First-principles data

When chalcopyrite ZnSiP2 is calculated with DFT-HSE06, the volume is 19.1 Å³/atom.
When Rb2SiAs2 [Ibam, orthorhombic] is calculated with r²SCAN+rVV10, the lowest zone-center optical phonon frequency is 58 cm^-1 and the highest Γ-point phonon frequency including LO–TO splitting is 415 cm^-1.
We ran DFT-r2SCAN on K3NaBe2F8 [P-3m1] and found that its theoretical band gap is 7.94 eV.
We ran DFT-r2SCAN on MoAlB3 [Cmcm] and found that its bandwidth of hyperbolic dispersion is 0.00 eV, its CIELAB chroma C*_ab is 8, its lightness in CIE L*a*b* colour space is 80, its a* value is 0.00, its color coordinate b* is 8 and its plasma energy (minimum over polarisation directions) is 2.98 eV.